DFT results

At the r2SCAN meta-GGA level, As₁₆Be₈NbSi₄Sn₃ (space group I4̄, no. 82) shows a V/N of 20.5 A^3/atom.

At the RPBE level, the (001) facet of scheelite-type MoO₄Sr (space group I4₁/a, no. 88) (remark: relaxed again to a volume 8% larger than its try's) shows a ΔE_H (RPBE) of 1.08 eV.

According to r2SCAN+rVV10, chalcostibite-type CuSbSe₂ has a V/N of 23.6 A^3/atom.

At the r2SCAN+rVV10 level, the (211) surface of BeSnP2 (space group I-42d) (remark: may be polar) shows a specific surface energy of 1.22 J m-2.

According to DFT (PBEsol), CrN₁₂Ta₁₁ (space group R32, no. 155) (remark: the magnetic order is undecided) has a net magnetic moment μ of 0.01 μ_B/atom.

At the HSE06 hybrid DFT level, Cu₂GeO₃ (space group Cc, no. 9) shows a formation enthalpy of -0.97 eV per atom.

According to r2SCAN meta-GGA, interstitial copper in Hf₃N₄Y (space group P6₃/mmc, no. 194) has a ΔM_tot of the cell on adding one Cu atom of 0.00 Bohr magnetons.

According to r2SCAN meta-GGA, Al₃Ga₁₂InN₁₆ (space group I4̄3m, no. 217) has a net magnetic moment μ of 0.00 μ_B/atom.